First-principles data

amorphous InGaZnO4, O atom (bonded to 1 In and 2 Ga at 1.86 to 2.16 Å), defect-free, quenched sample 3 / LAK on r2SCAN geometries (remark: such values missed their lab check; a learned potential made the glass) / ¹⁷O quadrupolar coupling constant C_Q: 5.10 MHz
amorphous oxide with a metal composition of In:Ga:Zn = 2:1:1, O atom (bonded to 2 In, 1 Ga and 1 Zn; 3.17 Å from the defect) at an O vacancy (charge 0; the missing O was bonded to 3 In and 1 Ga; nearest metals In at 1.5 Å, In at 1.9 Å, Ga at 2.4 Å, In at 2.8 Å and Zn at 3.2 Å) / r2SCAN meta-GGA (remark: such values missed their lab check; a learned potential made the glass; includes a lasting rearrangement of the glass) / ¹⁷O quadrupolar coupling constant C_Q: 3.65 MHz / quadrupolar asymmetry: 0.77